formula & symmetry & system & lab value & method & calculated minimum direct energy gap [eV] \\
\hline
Cd$_{5}$Zn$_{3}$SSe$_{7}$ & R3m & - & - & DFT (PBEsol) & 0.526 \\
CaH$_{2}$GeO$_{4}$ & I$\bar{4}$2d & - & - & LAK & 5.142 \\
SnGeSi$_{6}$ & P$\bar{4}$2m & +1.5% axial strain in the [110] direction & - & GW (G₀W₀@PBE) & 0.549 \\
bromargyrite (silver bromide) & - & 2 GPa & AgBr (phase not stated) at ambient pressure: smallest direct gap = 4.44 eV (4.2 K, exciton peak plus binding energy, optical absorption) & GW (G₀W₀@PBE) & 3.819 \\